First-principles data

According to rev-vdW-DF2 on r²SCAN+rVV10 geometries, the reaction Si-O + HF → Si-F + H-O of one molecule with one Si-O bond in amorphous SiO2 with one OH group to six Si (modelled as Si36O75H6) (lowest found in a search over such bonds) (remark: the same calculation in r2SCAN+rVV10 missed its lab check on reaction energies; the glass is a bond-switching model) has a reaction energy (from the free gas and the empty glass, negative if favourable) of -0.81 eV.